First-principles data

BaAgI3(001) slab [No. 12], 10.2 Å film by HSE06 hybrid DFT → calculated electronic band gap 4.02 eV
fluorite-type AuGa2(111) slab, 7.0 Å film by GGA-PBEsol → calculated electronic band gap 0.00 eV [expt.: bulk AuGa2 (CaF2 type, Fm-3m): band gap = 0 eV (a metal, no gap)]
FrSnAs [No. 186] by HISS+SOC → calculated electronic band gap 0.45 eV
ZrNiSi(100) slab [No. 139], 11.1 Å film by BEEF-vdW → calculated electronic band gap 0.00 eV
V2RhPt3 [Pmm2], (110) surface, 4.4 Å film by HSE06 hybrid DFT → calculated electronic band gap 0.00 eV
SrGa6 [P4/nbm], (101) surface, 11.9 Å film by HISS → calculated electronic band gap 0.00 eV
SnGe4S4Te [R3m], (11-20) surface, 5.8 Å film by GGA-PBEsol → calculated electronic band gap 0.54 eV
MgPtNiAl(110) slab [No. 216], 12.8 Å film by HSE06 hybrid DFT → calculated electronic band gap 0.00 eV